* AlGdSi (I41md): r²SCAN largest site-resolved magnetic moment 7.16 Bohr magnetons, saturation magnetization 0.00 T, abs((N_↑ − N_↓)/(N_↑ + N_↓)) at EF 0.00 %, energy change from FM to the most stable non-FM ordering -31 meV per magnetic atom